First-principles data

According to r2SCAN+rVV10, P6$_3$mc MoN(10$\bar{1}$0) covered by Fm$\bar{3}$m MgO(100) (remark: this method missed its lab check) has a film k-value (static, out-of-plane) of 9.75.
According to r2SCAN+rVV10, a film of Hf(0001) on NaF(110) has an interfacial distance of 2.25 Å.
At the r2SCAN+rVV10 level, CuPd(110) on SiC(10−10) (4H structure) (remark: this method failed its lab check) shows a work of separation W$_{sep}$ of 3.17 J/m^2, a work of adhesion (lesser of the work of separation and twice the metal surface energy) of 3.17 J/m^2 and a contact angle θ of 51 deg.
At the HSE06 + spin-orbit coupling level, the interface of AlAs with Al$_{0.375}$Ga$_{0.625}$As$_{0.5}$P$_{0.5}$, (001) orientation, at the in-plane lattice constant of GaAs shows an E$_c$(second layer) - E$_c$(first layer) of 0.086 eV, an E$_v$(first layer) - E$_v$(second layer) of -0.200 eV, a calculated band gap of the first layer of 1.971 eV and a calculated band gap of the second layer of 1.857 eV.
According to HSE06, Sb in place of Ge at the interface of NiGe(010) on Ge(001) (1.55×10¹⁴ per cm²) (remark: a coarse k-mesh; a lone dopant may differ; an idealized interface; the same calculation in r2SCAN failed its lab check) has an n-SBH shift relative to the undoped interface of -0.17 eV.
At the r²SCAN level, PdSn3 on SiGe(001) shows an interfacial energy γ of 0.68 J/m^2.
According to r2SCAN+rVV10, 6H SiC(0001)B with a P6$_3$mc ZnO(10$\bar{1}$0) overlayer (remark: this method missed its lab check) has an E$_v$(film) - E$_v$(substrate) of -1.83 eV and an E$_c$(film) - E$_c$(substrate) of -3.00 eV.
At the r²SCAN level, Si in place of In at the interface of Au(001) on InP(001) (1.43×10¹⁴ per cm²) (remark: a nearly equal site gives another shift; the Fermi level reaches a band edge; an idealized interface; this method failed its lab check on Si and Ge) shows an n-SBH shift relative to the undoped interface of -0.53 eV.
According to r2SCAN+rVV10, a film of Ag(111) on PbF$_2$(111) has an interfacial distance of 2.46 Å.
According to r²SCAN, a crystalline HfLu gate electrode on a-ZrO$_2$ (remark: a learned potential made the glass; this method failed its lab check) has an effective work function of the metal on the dielectric of 3.388 eV.
According to r2SCAN with HSE06 band edges, the diamond(111)/PtGe$_2$ interface (remark: this method failed its lab check) has a Schottky barrier height for electrons of 4.46 eV and a Schottky barrier height for holes of 0.84 eV.
At the r2SCAN+rVV10 level, P6/mmm TiB2(10-11) on Ia-3 Tm2O3(110) (remark: this method failed a lab check: work of separation) shows a work of separation W$_{sep}$ of 1.52 J/m^2.